DFT results

Task: estimate the ωB97M-V/SMD//B3LYP-D4 result for H<sub>2</sub>PO<sub>4</sub>⁻-assisted hydrolysis of the Si–O bond in Si(OSiH<sub>3</sub>)F<sub>2</sub>-OSiH<sub>3</sub> (SiO<sub>2</sub> cluster model) in aqueous solution (associative attack at 1 molar etchant, with 3 more water molecules included explicitly) (remark: this method missed its lab check).
Answer: Gibbs energy of the product complex relative to the separated reactants (25 °C) 26.2 kJ/mol

Task: estimate the ωB97M(2)//PBE0-D3(BJ) result for the gas-phase reaction CoH(PF3)4 → Co(PF3)4 + H (remark: not checked against measurements; far from the other functionals).
Answer: reaction enthalpy at 298 K 356.4 kJ/mol

Q: What does r2SCAN give for oxygen trapped by the silicon vacancy in pentatitanium trisilicide (Ti<sub>5</sub>Si<sub>3</sub>) in P6<sub>3</sub>/mcm, no. 193 (O at a site neighboring 3 Ti)?
A: The shortest O-Ti distance is 1.97 Å and the distance of O from the nearest ideal Si site (a vacated one) is 1.04 Å.

Q: What does harmonic transition-state theory on RPBE//rev-vdW-DF2 give for the surface reaction H<sub>2</sub>O(ads) + O(ads) → 2 OH(ads) on Co(0001)?
A: The log10 of the backward rate constant in s⁻¹ (300 °C, per site at unit coverages) is 9.0.

Task: estimate the DD-RSH-CAM result for the point defect As<sub>O</sub> in alpha-quartz silica (remark: the carriers may be the host's own; a charge may not be stable; this method missed its lab check).
Answer: highest stable charge 5 e

Q: What does LAK on r2SCAN geometries give for an In atom (neighbours O at 2.06, 2.09, 2.15, 2.22 and 2.57 Å; nearest metal Ga at 3.23 Å; 4.42 Å from the defect) at an O vacancy (charge +1; the missing O was bonded to 3 In and 1 Zn; nearest metals In at 2.0 Å, Zn at 2.1 Å, In at 2.3 Å, In at 2.3 Å and In at 3.7 Å) in amorphous In-Ga-Zn oxide (In:Ga:Zn = 2:1:1) (remark: not checked against measurements; a learned potential made the glass; it may ionize in a larger cell; the isotropic part lacks core polarization; this form is never the stable one in HSE06)?
A: The isotropic ¹¹⁵In hyperfine coupling is 293 MHz, the principal ¹¹⁵In hyperfine value (smallest in size) is 287 MHz, the principal ¹¹⁵In hyperfine value (middle in size) is 287 MHz and the principal ¹¹⁵In hyperfine value (largest in size) is 305 MHz.

Q: What does HSE06-D3(BJ)//r2SCAN+rVV10 give for the reaction CH2* → CH* + H* (decomposition of an adsorbed fragment; the group's H moves to a surface Si atom that is two bonds from its site) bridging the two atoms of one dimer (Si and Si) on otherwise clean Si<sub>0.5</sub>Ge<sub>0.5</sub>(001)(2×1) of an unrelaxed epilayer lattice-locked to silicon, −2.0% biaxial strain (periodic surface cell, 2.36 nm²) (remark: not checked against measurements; one random arrangement of the alloy)?
A: The reaction energy is 0.50 eV and the reaction energy (to the product, at the best site found) is 0.39 eV.

Q: What does RPBE ΔSCF on r2SCAN+rVV10 geometries give for a surface Ti atom (bonded to 5 N, and to O of the adsorbate; 0.1 Å above the adsorbate-free surface's top heavy atom) beside intact adsorbed NO on pristine TiN (100) facet (adsorbate coverage of 0.86 per nm²) (remark: its lab check passed, but had no case like this; its calibration, in a metal, may not carry over)?
A: The core-level Ti 2p3/2 binding energy (from the Fermi level, calibrated to one measured line) is 455.20 eV.

Q: What does HSE06 give for an O vacancy near the SiO<sub>2</sub>/polar-GaN interfaces (0.7 Å inside the a-SiO<sub>2</sub> layer, measured from interface 1 with the Ga-face (0001) of GaN, site bonded to 2 Ga atoms and 1 Si atoms) (remark: one site in one model; a metastable level; this method missed its lab check)?
A: The transition level above valence band of GaN (+2/+1) is 2.02 eV, the transition level below conduction band of GaN (+2/+1) is 1.19 eV, the transition level above valence band of amorphous SiO2 (+2/+1) is 3.06 eV, the transition level below conduction band of amorphous SiO2 (+2/+1) is 4.41 eV, the transition level above valence band of GaN (+1/0) is 1.50 eV and the transition level below conduction band of GaN (+1/0) is 1.71 eV.

Q: What does r2SCAN give for C interstitial migration in monoclinic zirconium dioxide (path: the lowest for long-range travel within one plane, charge -2) (remark: a rival form or path lies close; it may have changed its form; not checked against measurements)?
A: The migration barrier at a hydrostatic volume change of +1.5% is 1.888 eV and the migration barrier at +1% strain under uniaxial stress along [100] is 1.888 eV.

Task: estimate the HSE06 on r2SCAN geometries result for an O atom (bonded to 1 Ga and 3 Zn; 2.82 Å from the defect) at an O vacancy (charge 0; the missing O was bonded to 1 In, 1 Ga and 2 Zn; nearest metals Ga at 1.4 Å, Zn at 1.4 Å, In at 2.5 Å, Zn at 2.7 Å and Zn at 3.4 Å) in a-In–Ga–Zn–O with cation ratio In:Ga:Zn = 1:3:2 (remark: such values missed their lab check; a learned potential made the glass).
Answer: quadrupole coupling C_Q of ¹⁷O -2.75 MHz

Task: estimate the r2SCAN result for an O atom (bonded to 1 In and 3 Ga; to 1 In and 2 Ga without the defect; 3.63 Å from the defect) at an O vacancy (charge +2; the missing O was bonded to 1 In, 1 Ga and 2 Zn; nearest metals Zn at 2.2 Å, Zn at 2.4 Å, In at 2.4 Å, Ga at 3.0 Å and In at 3.6 Å) in amorphous InGaZnO<sub>4</sub> (a-InGaZnO<sub>4</sub>) (remark: such values missed their lab check; a learned potential made the glass; includes a lasting rearrangement of the glass).
Answer: quadrupole coupling C_Q of ¹⁷O 3.04 MHz and field-gradient asymmetry η 0.83